Simulation summary

According to r2SCAN meta-GGA, LiBi3S5 (space group C2/m, monoclinic) has a magnetization M of 0.00 μ_B/atom.
At the r2SCAN meta-GGA level, Cr47SnC48 (space group P-62m, hexagonal) shows a magnetization M of 0.00 μ_B/atom.
At the DFT (PBEsol) level, Ruddlesden-Popper Sr3Mo2O7 (space group I4/mmm, tetragonal) shows a magnetization M of 0.00 μ_B/atom.
According to r2SCAN meta-GGA, MnCo3Ga4 (space group P4/mmm, tetragonal) has a magnetization M of 0.27 μ_B/atom.